[ωB97X-D3(BJ)] ligand-exchange channel of the gas-phase MoI₄ + SiH₃N(CH₃)₂ reaction leading to Mo(N(CH₃)₂)I3 + SiH₃I: Mo-I distance (reacting bond in the first reactant) = 2.53 Å, Mo-I Mayer bond order (reacting bond in the first reactant) = 1.28, Hirshfeld charge on the Mo in the first reactant = 0.34 e, Si-N distance (reacting bond in the second reactant) = 1.72 Å, Si-N Mayer bond order (reacting bond in the second reactant) = 1.11, Hirshfeld charge on the Si in the second reactant = 0.34 e